Q: What does DFT-r2SCAN give for triclinic GaFe4Mn (P-1)?
A: The net spin moment is 2.31 μ_B/atom.

Task: estimate the a learned potential, in random cells that it relaxed and DFT didn't result for HfZrTi2As2 (I4mm) (pair: Hf Zr).
Answer: MLFF-predicted energy of ordering for MLFF-relaxed structures not relaxed in DFT 0.0 meV per atom